Task: estimate the DFT (r2SCAN) result for lithium lanthanum double tungstate (space group P1̄).
Answer: magnitude of the La quadrupole coupling constant 35.7 MHz and highest NQR transition frequency for La 7.40 MHz

Q: What does DFT (r2SCAN) give for ZrW5Mo6 (space group Immm)?
A: The interband contribution to ε_2 at 0.5 eV is 73, the interband contribution to ε_2 at 0.75 eV is 32, the interband contribution to ε_2 at 1 eV is 31, the interband contribution to ε_2 at 1.25 eV is 34, the interband contribution to ε_2 at 1.5 eV is 33 and the interband contribution to ε_2 at 2 eV is 23.

Task: estimate the DFT (r2SCAN) result for Pt₃Sb (space group I4/mmm).
Answer: platinum 5d occupation number per atom 9.1, centre of gravity of the occupied Pt 5d states with respect to the Fermi energy -3.41 eV, antimony 5s occupation number per atom 1.7, centre of gravity of the occupied Sb 5s states with respect to the Fermi energy -10.11 eV, antimony 5p occupation number per atom 3.0 and centre of gravity of the occupied Sb 5p states with respect to the Fermi energy -5.58 eV

Q: What does hybrid DFT (HSE06) give for AgTiF6 (space group C2/m)?
A: The maximum magnitude of the atomic-sphere moment μ(Ag) is 0.67 μB.

Q: What does r²SCAN+rVV10 give for GST-124 (space group Pbam)?
A: The average partial charge on germanium by Bader partitioning is 0.47 e, the average partial charge on antimony by Bader partitioning is 0.49 e and the average partial charge on tellurium by Bader partitioning is -0.36 e.

Task: estimate the r²SCAN+U+rVV10 result for Mn₃Ge₅Br₁₆ (space group Cm).
Answer: ⟨V_Bader⟩(Mn) 12.3 Å³, ⟨V_Bader⟩(Ge) 17.8 Å³ and ⟨V_Bader⟩(Br) 35.6 Å³

Q: What does DFT (r2SCAN) give for FeRhIr (space group P3m1)?
A: The ⟨V_Bader⟩(Fe) is 10.4 Å³, the ⟨V_Bader⟩(Rh) is 14.5 Å³ and the ⟨V_Bader⟩(Ir) is 15.7 Å³.

Q: What does r²SCAN shifted to the HSE06 gap give for Rb3Sr2NpO6 (space group C2/m)?
A: The direct absorption onset at α = 1 μm⁻¹ is 3.23 eV, the calculated blueshift of the absorption onset from the bandgap is 0.18 eV, the direct absorption onset at α = 10 μm⁻¹ is 5.38 eV, the direct contribution to the absorption coefficient at 589 nm is 0.00 per μm and the maximum theoretical PV efficiency for a 0.5-micrometer-thick absorber (direct absorption only) is 1.4 %.

Q: What does r²SCAN+rVV10 give for PtSe₂Br₆ (space group P1̄)?
A: The m_e* (DOS) is 1.4 m0, the effective density of states for electrons at T = 300 K is 4.3e+19 per cm³, the energy distance from the lowest conduction band to the next is 0.17 eV, the m_h is 1.6 m0, the hole DOS effective mass is 5.2 m0 and the N_V (300 K) is 3e+20 per cm³.

Task: estimate the DFT (r2SCAN) result for K₃LiAs₂O₇ (space group C222₁).
Answer: r2SCAN E_g w/o SOC 4.59 eV

Q: What does r²SCAN+rVV10 give for RbMnPaSe₃ (space group Cmcm)?
A: The V/N is 28.4 Å^3/atom.

Task: estimate the DFT (r2SCAN) result for Ti2Rh5Ge (space group Pbam).
Answer: principal component of the electric field gradient at the titanium site -1.45 ×10²¹ V/m², Ti-site field-gradient asymmetry parameter 0.12, magnitude of the Ti quadrupole coupling constant 8.67 MHz, highest NQR transition frequency for Ti 1.86 MHz, principal component of the electric field gradient at the germanium site 6.05 ×10²¹ V/m² and Ge-site field-gradient asymmetry parameter 0.42